Calculated properties

## Cs2Po5 [C2/m], (001) surface, 10.6 Å film
PET-MAD-S 1.6 (machine-learned potential) results
surface energy: 0.2 J/m²

## orthorhombic K2PdF3Br (010) [#38], film thickness 19.8 Å
GAM results
remark: doubtful: it includes the strain energy of another functional's geometry
surface energy: 0.4 J/m²

## Hf2TiO6 [P42/mnm], (001) surface, 4.7 Å film
DFT (LDA) results
remark: doubtful: it includes the strain energy of another functional's geometry
surface energy: 2.8 J/m²

## Ti2CrIr [Fm-3m], (110) surface, 6.4 Å film
DFT (r2SCAN) results
surface energy: 2.3 J/m²